DFT-r2SCAN gives Y2AlS (Cmcm) (remark: metallic, and in good metals electrons carry most of the heat) a bulk over shear modulus of 2.21, a longitudinal sound speed of 5.26 km/s, a transverse sound speed of 2.79 km/s, a mean sound speed of 3.12 km/s, a Debye temperature of 326 K and a minimum lattice thermal conductivity of 0.74 W/(m K).
DFT-r2SCAN gives Sc3Mg2Pd3 (Immm) an interband ε2 (3 eV) of 5.5 and an interband ε2 (5 eV) of 9.9.